[LDA] vanadium diselenide in R3m: frequency of the lowest Γ-point optical mode (negative values denote imaginary frequencies) = 132.7 cm-1
[r2SCAN] Sc-Pd-Ag compound ScPdAg in Cmcm, shear strain of +3% between the [010] and [100] directions (remark: without LO-TO splitting): top zone-centre optical mode = 241 cm-1